hybrid DFT (HSE06) gives As on Si's site next to interstitial F in diamond cubic Si [Fd-3m] (charge +1, spin 1/2, about Cs symmetry, nucleus: Si with 1 F at 1.84 Å, 2 Si at 2.32 Å and 1 As at 2.40 Å, with the most spin) (remark: this charge is never the stable one; probably depends on the cell's size; the isotropic part lacks core polarization) a principal ²⁹Si hyperfine value (smallest in size) of -138 MHz, a principal ²⁹Si hyperfine value (middle in size) of -138 MHz and a principal ²⁹Si hyperfine value (largest in size) of -213 MHz.